Calculated properties

Ac$_{4}$N$_{2}$S$_{3}$ in C2/m | HSE06 | calculated direct gap E$_{g}$^dir: 2.32 eV